PET-MAD-S 1.6 (machine-learned potential) predicts that palladium ditelluride (P3̄m1, No. 164) (+1.2% equibiaxial strain in (0001)) (remark: without LO-TO splitting) has a maximum zone-center phonon frequency (no LO-TO splitting) of 173 1/cm.